Calculations on Bi₂MgAlO₆ (P2₁/c) with r²SCAN yield a calculated energy band gap of 0.00 eV.
With HSE06, we obtain for RbMg2PuCl8 (P-1) a calculated energy band gap of 3.64 eV.
With r2SCAN+U+rVV10, we obtain for K₂MgMnCl₆ (R3̄m) a calculated energy band gap of 4.39 eV.
With HSE06, we obtain for Tl₂Dy₂ZrSe₆ (C2/m) (remark: 4f levels left out) a calculated energy band gap of 1.48 eV.
Calculations on Cu₄TeS₃ (Pmn2₁) with HSE06 yield a calculated energy band gap of 0.00 eV.
Calculations on KRhF₅ (Imma) with r²SCAN yield a calculated energy band gap of 0.90 eV.
With HSE06, we obtain for Li2CrO3 (C2/c) a calculated energy band gap of 3.52 eV.
With HSE06, we obtain for BaYb₂Mo₄O₁₆ (C2/c) a calculated energy band gap of 4.17 eV.